* ordered Hf0.5Zr0.5O2 in Pc, no. 7: MACE-MPA-0 (machine-learned potential) ΔE_f -3.6 eV per atom
* SnO2 in P3121: r2SCAN meta-GGA ΔE_f -1.4 eV per atom; vs experimental value: SnO2 (rutile, P42/mnm): formation enthalpy -138.8 kcal/mol
* ScVSi2 in Pmn21: PET-OMAD-S (machine-learned potential) ΔE_f -0.7 eV per atom
* yttrium orthoaluminate in Imma, no. 74: SevenNet-l3i5+D3(BJ) (machine-learned potential) ΔE_f -3.4 eV per atom; vs experimental value: YAlO3 (perovskite, Pnma): formation enthalpy -1813.4 kJ/mol (298 K)
* KRbHfCl6 in F-43m: DFT (PBEsol) ΔE_f -2.2 eV per atom
* Na2Mn2AsSb in P4mm: SevenNet-l3i5 (machine-learned potential) (remark: not the ground state; doubtful: it relaxed to a cell whose proportions differ from the given one's by over 8%) ΔE_f -0.2 eV per atom
* ordered LiTa0.5Nb0.5O3 in C2, no. 5: DFT (PBE) ΔE_f -2.6 eV per atom
* Mo3Se5Te in Cm: rev-vdW-DF2 ΔE_f -0.6 eV per atom